Simulation summary

Within rigid-ion Morse (force field), TiSiO$_{4}$ (space group C2, no. 5) (+2% biaxial strain parallel to (010), zero out-of-plane strain) is found to have an energy relative to the unstrained structure of 2.156 meV atom⁻¹ and an average of the two in-plane principal stresses (tension taken as positive) of 1.267 GPa. Within DFT-PBEsol, a sheet of BiSbSe2Te (+2% biaxial strain in its plane) is found to have an energy relative to the unstrained structure of 5.397 meV atom⁻¹ and an average in-plane stress σ$_{2D}$ (+ tensile, − compressive) of 1.524 N/m. Within MACE-MPA-0 (machine-learned potential), TiMoN$_{2}$ (space group P6$_{3}$/mmc, no. 194) (+2% biaxial strain parallel to (0001), zero out-of-plane strain) is found to have an energy relative to the unstrained structure of 20.00 meV atom⁻¹ and an average of the two in-plane principal stresses (tension taken as positive) of 15.17 GPa. Within DFT (LDA), Sc2In2AlN5 (space group R3m) (+2.4% biaxial strain in the (0001) plane) is found to have an energy relative to the unstrained structure of 17.77 meV atom⁻¹ and an average of the two in-plane principal stresses (tension taken as positive) of 10.77 GPa. SnSi$_{2}$ (space group I$\bar{4}$m2, no. 119) (biaxial ε$_{∥}$ = +1.6%, (110) plane) was studied in PET-MAD-S 1.6 (machine-learned potential), where its energy relative to the unstrained structure equals 4.005 meV atom⁻¹ and its average of the two in-plane principal stresses (tension taken as positive) equals 1.606 GPa. A 2D form of SnSb$_{2}$Te$_{4}$ (under an in-plane biaxial strain of -1.5%) was studied in DFT-r2SCAN, where its energy relative to the unstrained structure equals 3.703 meV atom⁻¹ and its average in-plane stress σ$_{2D}$ (+ tensile, − compressive) equals -1.746 N/m. Within GFN1-xTB (tight binding), ordered W$_{0.5}$Mo$_{0.5}$SSe (space group P3m1, no. 156) (shear strain of +2.4% between the [11$\bar{2}$0] and [0001] directions) is found to have an energy relative to the unstrained structure of 0.304 meV atom⁻¹ and a shearing stress of 0.217 GPa. CdHgZnSe$_{3}$ (space group Imm2, no. 44) ([100] axis strained uniaxially by -2.25%) was studied in DFT-PBE, where its energy relative to the unstrained structure equals 2.249 meV atom⁻¹ and its axial stress under uniaxial loading (tensile positive) equals -1.069 GPa. GeSi2O6 (space group C222) (+3% biaxial strain in the (001) plane, other dimensions held) was studied in DFT-PBEsol, where its energy relative to the unstrained structure equals 18.89 meV atom⁻¹ and its average of the two in-plane principal stresses (tension taken as positive) equals 7.005 GPa. CoPt$_{2}$Ni (space group Pmmm, no. 47) (+3% biaxial strain parallel to (100), zero out-of-plane strain) was studied in PET-OMat-S (machine-learned potential), where its energy relative to the unstrained structure equals 32.04 meV atom⁻¹ and its average of the two in-plane principal stresses (tension taken as positive) equals 12.09 GPa. Within PET-OMat-S (machine-learned potential), Mg$_{2}$Pt (space group P6$_{2}$22, no. 180) (biaxial ε$_{∥}$ = +1%, (10$\bar{1}$0) plane) is found to have an energy relative to the unstrained structure of 1.635 meV atom⁻¹ and an average of the two in-plane principal stresses (tension taken as positive) of 1.363 GPa. TiSiN$_{2}$O (space group Cc, no. 9) ([001] axis strained uniaxially by +1%) was studied in DFT-PBEsol, where its energy relative to the unstrained structure equals 0.587 meV atom⁻¹ and its axial stress under uniaxial loading (tensile positive) equals 1.383 GPa. Sn$_{7}$Si$_{5}$ (space group P3m1, no. 156) (biaxial ε$_{∥}$ = -2%, (0001) plane) was studied in DFT-PBE (remark: doubtful), where its energy relative to the unstrained structure equals 7.463 meV atom⁻¹. A sheet of WTe2 (+1.6% uniaxial strain in its plane, at right angles to a shortest lattice vector) was studied in DFT-PBE, where its energy relative to the unstrained structure equals 2.469 meV atom⁻¹ and its in-plane uniaxial stress (+ tensile, − compressive) equals 1.310 N/m. PtPdSi (space group F$\bar{4}$3m, no. 216) ([001] axis strained uniaxially by -1.5%) was studied in PET-MAD-S 1.6 (machine-learned potential), where its energy relative to the unstrained structure equals 1.703 meV atom⁻¹ and its axial stress under uniaxial loading (tensile positive) equals -2.533 GPa. Within MACE-MPA-0 (machine-learned potential), YAlSe3 (space group R32) (-3% biaxial strain in the (0001) plane, other dimensions held) is found to have an energy relative to the unstrained structure of 21.70 meV atom⁻¹ and an average of the two in-plane principal stresses (tension taken as positive) of -5.008 GPa. Within PBE+D3(BJ), zincblende BeSe (space group F$\bar{4}$3m, no. 216) ([111] axis strained uniaxially by -3.6%) is found to have an energy relative to the unstrained structure of 11.70 meV atom⁻¹ and an axial stress under uniaxial loading (tensile positive) of -6.218 GPa. Ni3Si (space group Pm-3m) (+2% biaxial strain in the (001) plane, other dimensions held) was studied in PET-OMat-S (machine-learned potential), where its energy relative to the unstrained structure equals 12.95 meV atom⁻¹ and its average of the two in-plane principal stresses (tension taken as positive) equals 9.110 GPa. ordered YTa$_{0.5}$Nb$_{0.5}$O$_{4}$ (space group C2, no. 5) ([010] axis strained uniaxially by +3%) was studied in DFT-r2SCAN, where its energy relative to the unstrained structure equals 6.507 meV atom⁻¹ and its axial stress under uniaxial loading (tensile positive) equals 5.616 GPa. A sheet of HfTaSn2S8 (+1.5% biaxial strain in its plane) was studied in PET-OMat-S (machine-learned potential), where its energy relative to the unstrained structure equals 4.376 meV atom⁻¹ and its average in-plane stress σ$_{2D}$ (+ tensile, − compressive) equals 1.161 N/m. Within PET-OMat-S (machine-learned potential), MoAg (space group Cmmm, no. 65) (biaxial ε$_{∥}$ = -0.8%, (100) plane) is found to have an energy relative to the unstrained structure of 0.449 meV atom⁻¹ and an average of the two in-plane principal stresses (tension taken as positive) of -0.387 GPa. wurtzite H$_{4}$NF (shear strain of +6.75% between the [1$\bar{1}$00] and [0001] directions) was studied in vdW-DF-cx, where its energy relative to the unstrained structure equals 0.660 meV atom⁻¹ and its shearing stress equals 0.316 GPa. A 2D form of MoSSe (under an in-plane biaxial strain of +3%) was studied in DFT (LDA), where its energy relative to the unstrained structure equals 25.53 meV atom⁻¹ and its average in-plane stress σ$_{2D}$ (+ tensile, − compressive) equals 4.353 N/m. A 2D form of ordered ZrS$_{0.5}$SeTe$_{0.5}$ (under an in-plane biaxial strain of +1%) was studied in SevenNet-l3i5 (machine-learned potential), where its energy relative to the unstrained structure equals 1.610 meV atom⁻¹ and its average in-plane stress σ$_{2D}$ (+ tensile, − compressive) equals 0.602 N/m.